{"formula": "ordered W0.8Mo0.2S1.4Se0.6", "sg": "Cm", "case": "atomically thin sheet, number of layers: 2", "xc": "rVV10", "remark": "doubtful", "valence band maximum below the vacuum level [eV]": 5.51}
{"formula": "LaS2", "sg": "Pnma", "case": "(100) surface, 12.1 Å film", "xc": "HISS", "valence band maximum below the vacuum level [eV]": 4.87}
{"formula": "PbAl2TiO6", "sg": "C2/c", "case": "(001) surface, 5.5 Å film", "xc": "DFT (PBEsol)", "valence band maximum below the vacuum level [eV]": 6.06}
{"formula": "ZnHfN2", "sg": "R-3m", "case": "(11-20) surface plane, 5.0 Å slab", "xc": "DFT (PBEsol)", "valence band maximum below the vacuum level [eV]": 4.01}